## SnGeSSe (space group Pmc21)
rev-vdW-DF2 results
lattice parameter a: 3.953 Å
length of lattice vector b: 4.330 Å
c: 11.19 Å
mass per unit volume: 5.240 g/cm3
mean distance to the closest neighbouring atom: 2.530 Å
d_min(Sn–first shell): 2.695 Å